Calculated properties

Task: estimate the rigid-ion Morse (force field) result for rhombohedral Sc₂O₃ [R3m, No. 160] (uniaxial strain ε = +1% along [11̄00]).
Answer: total energy per atom referenced to zero strain 0.387 meV/atom and axial stress under uniaxial loading (tensile positive) 0.978 GPa

Q: What does r2SCAN give for tetragonal In₂BAlN₄ [I4̄, No. 82] (-1% (001) biaxial strain)?
A: The total energy per atom referenced to zero strain is 1.860 meV/atom and the mean in-plane stress (negative in compression) is -2.712 GPa.

Q: What does PET-MAD-S 1.6 (machine-learned potential) give for HfZrNbN3 [I4mm] (+1.6% biaxial strain in the (001) plane)?
A: The total energy per atom referenced to zero strain is 10.19 meV/atom and the mean in-plane stress (negative in compression) is 8.409 GPa.

Task: estimate the PET-OMat-S (machine-learned potential) result for cubic CuZr [Pm3̄m, No. 221] ((111) biaxial strain, ε_∥ = +3%, ε_⊥ = 0).
Answer: total energy per atom referenced to zero strain 23.29 meV/atom and mean in-plane stress (negative in compression) 6.720 GPa

Q: What does MACE-MPA-0+D3(BJ) (machine-learned potential) give for tetragonal HfZrGe₂O₈ [I4̄, No. 82] (-1% (001) biaxial strain)?
A: The total energy per atom referenced to zero strain is 2.833 meV/atom and the mean in-plane stress (negative in compression) is -4.358 GPa.

Q: What does MACE-MPA-0 (machine-learned potential) give for orthorhombic W₂RuFe₃ [Ama2, No. 40] (+0.5% (010) biaxial strain)?
A: The total energy per atom referenced to zero strain is 0.796 meV/atom and the mean in-plane stress (negative in compression) is 1.952 GPa.

Q: What does GFN1-xTB (tight binding) give for GaAl4P5 [I-4m2] (+1% biaxial strain in the (001) plane, other dimensions held)?
A: The total energy per atom referenced to zero strain is 1.977 meV/atom and the mean in-plane stress (negative in compression) is 1.453 GPa.

Q: What does PBEsol give for trigonal ordered Sn₀.₂₅Ge₀.₇₅ [P3m1, No. 156] (uniaxial strain ε = -1.2% along [0001])?
A: The total energy per atom referenced to zero strain is 1.483 meV/atom and the axial stress under uniaxial loading (tensile positive) is -1.388 GPa.

Task: estimate the PET-OMAD-S (machine-learned potential) result for monoclinic Sc₆AlInN₈ [P2/m, No. 10] (uniaxial strain ε = -0.5% along [010]).
Answer: total energy per atom referenced to zero strain 0.304 meV/atom and axial stress under uniaxial loading (tensile positive) -1.791 GPa

Q: What does SevenNet-0+D3(BJ) (machine-learned potential) give for orthorhombic GaAlAsSb [Pmm2, No. 25] ((001) biaxial strain, ε_∥ = -3%, ε_⊥ = 0)?
A: The total energy per atom referenced to zero strain is 18.62 meV/atom and the mean in-plane stress (negative in compression) is -4.140 GPa.

Task: estimate the PBEsol+D3 result for zincblende HgSe (+2.4% (001) biaxial strain).
Answer: total energy per atom referenced to zero strain 2.780 meV/atom and mean in-plane stress (negative in compression) 0.685 GPa

Task: estimate the rigid-ion Morse (force field) result for cubic CoFe₂O₄ [Fd3̄m, No. 227] ((001) biaxial strain, ε_∥ = +1.5%, ε_⊥ = 0).
Answer: total energy per atom referenced to zero strain 5.426 meV/atom and mean in-plane stress (negative in compression) 5.433 GPa